Calculated properties

orthorhombic Mn₃O₄ (Fdd2, #43) (-0.8% uniaxial strain parallel to [001]) was studied in GGA-PBEsol (remark: doubtful: differences from other cells or methods may come from unequal k-meshes, smearings or other settings), where its largest spin moment on one atom equals 3.550 μB. As measured, unstrained Mn3O4 (hausmannite, I41/amd) has an ordered moment of 3.25 μB (for Mn, 4.7 K, octahedral B' site).
Within GGA-PBE, orthorhombic NbO₈Ti₃ (C222, #21) (-0.5% biaxial strain parallel to (001)) is found to have a largest spin moment on one atom of 0.097 μB, an energy relative to the unstrained cell of 0.400 meV/atom and a mean in-plane stress, positive in tension of -0.944 GPa.
orthorhombic As₂FeNi₂O₈ (Cmce, #64) was studied in PBE+U, where its largest spin moment on one atom equals 3.750 μB.
Within GGA-PBE, rhombohedral BiMn₂O₆Sb (R3, #146) (ferromagnetic (0001) planes stacked antiferromagnetically) is found to have a largest spin moment on one atom of 3.988 μB.